Simulation summary

tetragonal Zn3PtBa2Ge4 (P-4m2) was studied in DFT-r2SCAN, where its volume equals 21.5 Å^3/atom. monoclinic NiK2Cl2F2 (C2/m) was studied in r2SCAN+U, where its density-of-states mass of conduction electrons equals 8.6 m_e, its effective density of states for electrons at T = 300 K equals 6.3e+20 cm⁻³, its energy distance to the next-lowest conduction band with the same spin orientation equals 0.61 eV, its opposite-spin CB edge relative to the overall CB minimum equals 1.85 eV, its mh* equals 5.4 m_e and its hole DOS effective mass equals 5.2 m_e. Within r2SCAN+rVV10, Yb4As3 (I-43d) is found to have an average net Bader charge per Yb atom of 1.41 e and an average net Bader charge per As atom of -1.88 e. Within DFT-r2SCAN, orthorhombic ZnBa2F6 (Cmce) is found to have a linear pressure coefficient of Eg of 50.5 meV/GPa, a calculated volume deformation potential of the band gap aV of -3.55 eV, a calculated direct band gap deformation potential ∂Eg,dir/∂ln V of -3.55 eV and a bulk modulus of 70.3 GPa.